Simulation summary

A neutral As vacancy (V_As) (site 6 of 6) in Ga5Al3As6Sb2 (space group Pm) (supercell of 32 atoms) was studied in LDA (remark: doubtful), where its total spin magnetic moment of the cell equals 0.218 Bohr magnetons and its largest single-site spin moment (m_max) equals 0.046 Bohr magnetons.
The (11-20) surface of K2Pb2AsSb (space group P3m1) (4.4 Å film) was studied in HSE06, where its ionisation energy equals 2.76 eV.